Calculated properties

r2SCAN run on amorphous InGaZnO4 of low density (5.24 g/cm³), Zn atom (bonded to 5 O; 2.54 Å from the defect) at an O vacancy (charge +2; the missing O was bonded to 2 In and 2 Zn; nearest metals In at 2.4 Å, Zn at 2.4 Å, Zn at 2.5 Å, In at 2.7 Å and Ga at 3.4 Å) (remark: such values missed their lab check; a learned potential made the glass) finished: QCC C_Q for Zn-67 = 20.4 MHz, EFG asymmetry parameter η = 0.22